Rb6As2TeSe3S4 (P21/m), (011) surface / r2SCAN / ionization energy 4.90 eV
wurtzite manganese(II) oxide, (10-10) surface / r²SCAN+U / ionization energy 4.12 eV
Zr3O4NF (Amm2), (010) surface / r2SCAN / ionization energy 6.83 eV
boron sulfide (Cc), (010) surface / r2SCAN / ionization energy 6.78 eV
Fr4SnTe4 (I-42m), (001) surface / r²SCAN+rVV10 / ionization energy 3.91 eV
Ba6Ni3Sc2IrO18 (R-3m), (01-12) surface / r²SCAN+U / ionization energy 4.06 eV
triphosphorus pentanitride (P21/c), (10-2) surface / r2SCAN / ionization energy 7.57 eV
Na2Se2O7 (Fdd2), (100) surface / r2SCAN / ionization energy 7.42 eV